GGA-PBE run on ordered TiGa0.25Al0.75 [Pmmm, #47] finished: ΔEf = -0.43 eV per atom
GGA-PBEsol run on Al2Cu [P-3m1, #164], neutral interstitial H, biaxially strained by +2% in the (0001) plane ({111} in cubic notation), cell of 27 atoms, aluminum-rich conditions (remark: doubtful) finished: defect formation energy = 0.46 eV
GGA-PBE run on WZ indium(III) arsenide, (11-20) surface plane, film thickness 8.7 Å finished: electron affinity (EA) = 4.08 eV [lab value: InAs (zincblende, F-43m): electron affinity 4.92 eV (298 K)]
rigid-ion Morse (force field) run on ScZnAlO4 [R3m, #160] finished: isotropic shear modulus μ (Hill approximation) = 72.03 GPa, modulus of elasticity (Hill average) = 193.1 GPa, C11 = 295.1 GPa, C12 = 162.0 GPa, C13 = 151.2 GPa, C33 = 292.0 GPa